{"formula": "NO adsorbed on Al-terminated Ni2Al3(10-11)", "xc": "rev-vdW-DF2", "ΔZPE of adsorption [eV]": 0.05, "net QTAIM charge on the adsorbate [e]": -2.53, "work function change upon adsorption at one adsorbate per 1.21 nm² [eV]": 0.20, "highest harmonic vibrational frequency of the adsorbate [cm⁻¹]": 662}